According to r²SCAN+rVV10, an α-In2Se3-type monolayer of AlInSeTe2 (Te-Al-Se-In-Te from the bottom) (the polar form is the one with its fourfold metal below, uniform polarization reversal at fixed lattice, starting with the fourfold metal below and sixfold above, s is the path length over all atoms) (remark: not checked against measurements) has an energy with respect to the initial configuration at s = 4.61 Å of 298.0 meV per 5-atom cell.